crystal & space group & system & theory & remark & isotropic ²⁷Al hyperfine coupling a [MHz] & axial ²⁷Al hyperfine coupling b (A∥ = a + 2b) [MHz] \\
\hline
wurtzite AlN & - & C dopant on a N site next to interstitial H (C$_{N}$–H$_{i}$), charge -1, spin 1/2, about Cs symmetry, nucleus: Al with 1 H at 1.80 Å, 3 N at 1.92 Å and 1 C at 1.96 Å, 1.8 Å from the atom with the most spin & PBEsol on HSE06 geometries & this charge is never the stable one; the isotropic part lacks core polarization & 19.5 & 2.64 \\
theta-Al$_{2}$O$_{3}$ & - & Al-site vacancy (V$_{Al}$), charge +1, spin 1, on the Al site with 4 O at a mean 1.77 Å, about C1 symmetry, nucleus: Al with 5 O at 1.79 to 1.95 Å, part of the defect, 3.49 Å from the atom with the most spin & PBEsol on HSE06 geometries & the state is in doubt; the isotropic part lacks core polarization & -2.49 & 0.47 \\
4H-SiC & P63mc & Al on Si's site, 4H polytype, charge 0, spin 1/2, on the hexagonal site of Si, about C1 symmetry, nucleus: Al with 4 C at 1.97 to 2.01 Å, part of the defect, 2.01 Å from the atom with the most spin & DD-PBE0 on HSE06 geometries & the cell is far too small for this state; sensitive to the k-mesh; rough, as it's sensitive to the k-mesh; the isotropic part lacks core polarization & -14.8 & 3.85 \\
monoclinic ZnGaInO$_{4}$ & No. 10 & Al dopant on a Ga site next to an O interstitial (Al$_{Ga}$–O$_{i}$), Ga and Zn ordered in rows, charge +1, spin 1/2, about Cs symmetry, nucleus: Al with 5 O at 1.81 to 1.95 Å, part of the defect, 1.95 Å from the atom with the most spin & PBEsol on HSE06 geometries & the isotropic part lacks core polarization & -6.03 & 0.82 \\